Simulation summary

monoclinic hafnia in P21/c, Zr–Ba complex (Zr(Hf)–Ba(Hf)), charge -1, spin 1/2, about C1 symmetry, nucleus: O with 2 Hf at 2.00 to 2.07 Å, 1 O at 2.04 Å and 1 Ba at 2.45 Å, 2.04 Å from the atom with the most spin by HSE06 (remark: this charge is never the stable one) => a_iso(¹⁷O) -65.7 MHz, axial component of the ¹⁷O hyperfine tensor, (A∥ − A_iso)/2 -73.9 MHz, quadrupolar coupling constant χ of oxygen-17 -6.55 MHz, asymmetry of the EFG tensor 0.36, atomic spin population (Voronoi partitioning) 0.437 electrons, integrated s spin density inside the atomic PAW sphere 0.011 electrons